Compound  Case  Method  Result
reaction Al(N(CH3)2)3* → Al(N(CH3)2)2* + N(CH3)2* on Al/Ni-terminated NiAl(110) precovered with 1.2 iPr-dad per nm²  1.64 nm² cell, iPr-dad: 1,4-diisopropyl-1,4-diazabutadiene  rev-vdW-DF2  transition-state Al–N bond length for the bond being broken 3.18 Å; magnitude of the TS imaginary frequency with the slab atoms held fixed 83 cm-1; q<sub>Bader</sub>(ads) at the TS -0.41 e; ZPE(TS) − ZPE(reactant state) -0.03 eV
reaction Al(Me-amd)(C<sub>2</sub>H<sub>5</sub>)<sub>2</sub>* → Al(C<sub>2</sub>H<sub>5</sub>)<sub>2</sub>* + Me-amd* on Al-terminated Ni<sub>2</sub>Al<sub>3</sub>(10-11)  Me-amd: N,N'-dimethylacetamidinate  rev-vdW-DF2  transition-state Al–N bond length for the bond being broken 3.27 Å; magnitude of the TS imaginary frequency with the slab atoms held fixed 57 cm-1; ZPE(TS) − ZPE(reactant state) -0.06 eV